substitutional N at the Si site 5.0 Å below the Ni/Si-terminated NiSi(010) surface, unit cell with b < a < c by r²SCAN+rVV10 on rescaled rev-vdW-DF2 geometries (remark: the same calculation in rev-vdW-DF2 missed its lab check on pure metals) => substitution energy (N taken from gaseous NH3 minus 3/2 H2, Si returned to solid Si) 3.92 eV
Pt substituting for one Ni atom at a depth of 1.4 Å in Al-terminated NiAl(100) by BEEF-vdW on rescaled rev-vdW-DF2 geometries (remark: the same calculation in rev-vdW-DF2 missed its lab check on pure metals; the clean slab may be magnetic) => substitution energy (Pt taken from solid Pt, Ni returned to ferromagnetic solid Ni) -0.57 eV
Cu(110) with one top-layer Cu atom replaced by Si by BEEF-vdW on rescaled rev-vdW-DF2 geometries (remark: the same calculation in rev-vdW-DF2 missed its lab check on pure metals) => substitution energy (Si taken from solid Si, Cu returned to solid Cu) -0.32 eV, segregation energy (from the like site 3.7 Å deep, negative if this site is favored) -0.18 eV
Si in place of one Rh atom 3.3 Å below the Si-terminated MnP-type RhSi(011) surface, unit cell with b < a < c by RPBE on rescaled rev-vdW-DF2 geometries (remark: the same calculation in rev-vdW-DF2 missed its lab check on pure metals; a whole plane shifted sideways, so it may depend on the slab's size) => substitution energy (Si taken from solid Si, Rh returned to solid Rh) 2.39 eV